[HSE06] CsHSe in Pm: computed smallest valence-to-conduction band gap at the same k-point = 3.545 eV
[TASK] ordered In0.25Al0.75As0.25Sb0.75 in Cm, 1 GPa: computed smallest valence-to-conduction band gap at the same k-point = 1.574 eV
[HISS+SOC] CsLiZnSe2 in I-4m2: computed smallest valence-to-conduction band gap at the same k-point = 3.234 eV
[evGW0@r²SCAN] ZrSSe in P21/m: computed smallest valence-to-conduction band gap at the same k-point = 1.749 eV